DFT results

KMnFeAs2(110) surface in Cmme (4.9 Å thick layer) was studied in DFT-LDA (remark: doubtful: it includes the strain energy of another functional's geometry), where its surface energy equals 1.25 J/m2.
A (001) film of Au4Ag (about 7 Å thick ({110} on the underlying cubic axes), with Ni for the outermost Au) was studied in GGA-PBE, where its density of states within about 0.2 eV of the Fermi level equals 1.268 states/eV per atom, its spin polarisation near the Fermi level equals -59.08 % and its largest spin moment on one atom equals 0.460 μB.
The (110) facet of osbornite (titanium(III) nitride) (7.4 Å thick layer) was studied in GGA-PBEsol, where its mean distance to the nearest neighbour equals 2.012 Å, its distance between the film's outermost nuclei equals 5.879 Å and its shortest distance between two atoms equals 1.967 Å.
Within r²SCAN, a sheet of zirconium chloronitride in R-3m (3-layer stack) is found to have an electron affinity of 4.75 eV.
Within SevenNet-l3i5 (machine-learned potential), a neutral O monovacancy (V_O) in Zn4S3O in P-43m (32-atom supercell, elemental reference states) is found to have a formation energy of 4.41 eV.
Within GGA-PBEsol, GaAlNAs(11-20) surface in P3m1 (7.1 Å thick layer) is found to have a surface energy of 0.17 J/m2.
Within GGA-PBEsol, Li2AgAl(110) surface in F-43m (4.4 Å thick layer) is found to have a work function of 3.39 eV.
tetragonal tungstia(100) surface in P4/ncc (13.1 Å thick layer) was studied in r2SCAN+rVV10, where its surface energy equals 1.12 J/m2.
Sc2TiRu3 in P-3m1 was studied in GGA-PBEsol (remark: doubtful), where its density of states within about 0.4 eV of the Fermi level equals 0.637 states/eV per atom.
wurtzite germanium carbide(10-10) surface (hydrogen-terminated film, 14.0 Å thick) was studied in revTPSS, where its calculated smallest direct gap equals 2.431 eV.
In3P2As in Imm2 was studied in GGA-PBEsol, where its transverse speed of sound in a polycrystal equals 2.446 km/s and its elastic Debye temperature equals 273.4 K.
Within PBEsol+D3(BJ), ordered Sr0.5Ca0.5Te(110) surface in P4/mmm (9.7 Å thick layer) is found to have a calculated smallest direct gap of 1.873 eV.